DFT results

formula  case  theory  remark  Q_Bader of Zr (ground state) [e]  final-state Bader charge of Zr, including the core-hole charge [e]  full span of initial-state Zr 3d5/2 XPS shifts within the set of like atoms (highest − lowest) [eV]
OH-terminated m-ZrO2(-111) (4.5 bridging OH nm⁻²)  surface Zr atom (bonded to 6 O, and to Cl of the adsorbate; 1.5 Å below the adsorbate-free surface's top heavy atom; one of 2 alike) beside intact adsorbed HfCp2Cl2, surface concentration Γ = 0.75 nm⁻²  r²SCAN on r²SCAN+rVV10 geometries  partly dissociated, with a bond stretched by over 18%; at best metastable, as a reacted form is lower; a bond of the surface opens  2.63  2.67  0.06